Computed values

crystal, symmetry, theory, remark, result
ordered Sn0.125Si0.875, "P3m1, #156", PBEsol, doubtful, lattice thermal conductivity κL along c at room temperature 13.69 W m⁻¹ K⁻¹
BiGeSbSe4, "R3m, #160", rVV10, -, mean atomic volume 27.8 A^3/atom